First-principles data

[HSE06] h-BN (P63/mmc), Be on B's site next to Be on B's site, at the measured lattice, charge 0, spin 1, about C1 symmetry, nucleus: B with 3 N at 1.42 to 1.44 Å, 1.42 Å from the atom with the most spin (remark: in a test radical the isotropic part was over 25% off the all-electron value): isotropic ¹¹B hyperfine coupling a = -11.3 MHz, axial ¹¹B hyperfine coupling b (A∥ = a + 2b) = 1.91 MHz